{"compound": "interstitial O atom in the vicinity of the a-Al2O3/a-SiO2 interface", "system": "in amorphous Al2O3, 4.7 Å away from interface 1, relaxed coordination 2 × Al + 1 × O in charge state +1 and 3 × Al in charge state -2", "method": "DFT (r2SCAN)", "remark": "one site in one model; a metastable level in HSE06; includes a wider rearrangement of the stack; not converged with the cell's size; the same calculation in HSE06 missed its lab check", "0/-1 trap level above the valence band edge of amorphous Al2O3 [eV]": 1.23}